Calculated properties

[r2SCAN meta-GGA] CaIrAs [I41md]: nearest neighbours (Ir–As) = 2.37 Å, nearest neighbours (Ca–Ir) = 3.08 Å
[r2SCAN meta-GGA] Mg2PdRh [P4/mmm]: nearest neighbours (Mg–Rh) = 2.67 Å, nearest neighbours (Mg–Pd) = 2.73 Å
[r²SCAN+rVV10] PbCdSn2Br8 [P2/m]: nearest neighbours (Cd–Br) = 2.77 Å, nearest neighbours (Sn–Br) = 2.96 Å, nearest neighbours (Pb–Br) = 3.00 Å
[r²SCAN+rVV10] C18H34Ge4S2 [P-1]: nearest neighbours (C–H) = 1.08 Å, nearest neighbours (C–C) = 1.38 Å, nearest neighbours (C–S) = 1.72 Å, nearest neighbours (Ge–C) = 1.94 Å
[r2SCAN meta-GGA] Nb3Ti [P4/mmm]: nearest neighbours (Nb–Nb) = 2.83 Å, nearest neighbours (Ti–Nb) = 2.87 Å
[r2SCAN meta-GGA] PdPt3Si4 [Pm]: nearest neighbours (Pt–Si) = 2.41 Å, nearest neighbours (Pd–Si) = 2.42 Å
[r2SCAN meta-GGA] Au3Ca2Ge4Pt [P-4m2]: nearest neighbours (Au–Ge) = 2.49 Å, nearest neighbours (Pt–Ge) = 2.56 Å, nearest neighbours (Ca–Ge) = 3.33 Å
[r²SCAN+rVV10] LiEuGdTe3 [C2/m]: nearest neighbours (Li–Te) = 2.77 Å, nearest neighbours (Gd–Te) = 3.07 Å, nearest neighbours (Eu–Te) = 3.29 Å
[r2SCAN meta-GGA] CuP2Pd7 [I4/mmm]: nearest neighbours (Pd–P) = 2.36 Å, nearest neighbours (Pd–Cu) = 2.77 Å, nearest neighbours (Pd–Pd) = 2.77 Å
[r²SCAN+rVV10] InGe2SbTe5 [P3m1]: nearest neighbours (Ge–Te) = 2.81 Å, nearest neighbours (In–Te) = 2.89 Å, nearest neighbours (Sb–Te) = 3.00 Å
[r2SCAN meta-GGA] Cr3NiN [P21/m]: nearest neighbours (Cr–N) = 1.95 Å, nearest neighbours (Cr–Ni) = 2.49 Å
[r2SCAN meta-GGA] FeIr6Mg [P4/mmm]: nearest neighbours (Fe–Ir) = 2.68 Å, nearest neighbours (Ir–Ir) = 2.68 Å, nearest neighbours (Mg–Ir) = 2.71 Å
[r2SCAN meta-GGA] FePd2Au [P4/mmm]: nearest neighbours (Fe–Pd) = 2.75 Å, nearest neighbours (Pd–Au) = 2.75 Å
[r²SCAN+rVV10] Ba2GaS5Te [Cmc21]: nearest neighbours (Ga–S) = 2.25 Å, nearest neighbours (Te–S) = 2.43 Å, nearest neighbours (Ba–S) = 3.10 Å
[r2SCAN meta-GGA] InLa2Pt4Sb3 [P-4m2]: nearest neighbours (Pt–Sb) = 2.59 Å, nearest neighbours (Pt–In) = 2.69 Å, nearest neighbours (La–Pt) = 3.43 Å
[r2SCAN meta-GGA] FeRu2Ta3 [P4/mmm]: nearest neighbours (Ta–Fe) = 2.66 Å, nearest neighbours (Ta–Ru) = 2.70 Å
[r²SCAN+rVV10] CmPoCl [Pnma]: nearest neighbours (Cm–Cl) = 2.94 Å, nearest neighbours (Cm–Po) = 3.30 Å
[r²SCAN+U] F6VZn [C2/m]: nearest neighbours (V–F) = 1.84 Å, nearest neighbours (Zn–F) = 1.99 Å
[r²SCAN+rVV10] In5KSe8 [C2/m]: nearest neighbours (In–Se) = 2.54 Å, nearest neighbours (K–Se) = 3.33 Å
[r2SCAN meta-GGA] Al10LaMn2 [Cmcm]: nearest neighbours (Mn–Al) = 2.59 Å, nearest neighbours (Al–Al) = 2.61 Å, nearest neighbours (La–Al) = 3.19 Å
[r²SCAN+rVV10] La6MnTe2 [P-62m]: nearest neighbours (La–Mn) = 3.06 Å, nearest neighbours (La–Te) = 3.36 Å
[r2SCAN meta-GGA] PtInF6 [P-1]: nearest neighbours (Pt–F) = 1.98 Å, nearest neighbours (In–F) = 2.02 Å
[r²SCAN+rVV10] Br4Cl3Fr8 [C2/m]: nearest neighbours (Fr–Cl) = 3.56 Å, nearest neighbours (Fr–Br) = 3.62 Å
[r2SCAN meta-GGA] Au3Cs2O2Rb5 [I4/mmm]: nearest neighbours (Cs–O) = 2.71 Å, nearest neighbours (Rb–O) = 2.77 Å, nearest neighbours (Rb–Au) = 3.64 Å
[r2SCAN meta-GGA] VFe4Ga3 [Fmmm]: nearest neighbours (Fe–Ga) = 2.52 Å, nearest neighbours (V–Fe) = 2.53 Å
[r²SCAN+rVV10] FrTe5UZr [Pmma]: nearest neighbours (Zr–Te) = 2.89 Å, nearest neighbours (U–Te) = 3.13 Å, nearest neighbours (Fr–Te) = 3.94 Å
[r²SCAN+rVV10] C5H7NO5S [P21/c]: nearest neighbours (H–O) = 1.00 Å, nearest neighbours (H–N) = 1.03 Å, nearest neighbours (C–H) = 1.08 Å, nearest neighbours (C–O) = 1.32 Å, nearest neighbours (O–S) = 1.45 Å
[r²SCAN+rVV10] FrInO [Cmce]: nearest neighbours (In–O) = 2.13 Å, nearest neighbours (Fr–O) = 3.05 Å
[r2SCAN meta-GGA] HfPd9Te2 [P4/mmm]: nearest neighbours (Hf–Pd) = 2.78 Å, nearest neighbours (Pd–Pd) = 2.78 Å, nearest neighbours (Pd–Te) = 2.82 Å
[r2SCAN meta-GGA] lanthanum tantalum oxynitride (LaTaON2) [P1]: nearest neighbours (Ta–N) = 1.91 Å, nearest neighbours (Ta–O) = 2.08 Å, nearest neighbours (La–O) = 2.39 Å, nearest neighbours (La–N) = 2.48 Å
[r²SCAN+rVV10] Cl6CuK2Tl [I4/m]: nearest neighbours (Cu–Cl) = 2.38 Å, nearest neighbours (Tl–Cl) = 2.66 Å, nearest neighbours (K–Cl) = 3.23 Å
[r2SCAN meta-GGA] NiRuSi2 [P21]: nearest neighbours (Ni–Si) = 2.35 Å, nearest neighbours (Ru–Si) = 2.37 Å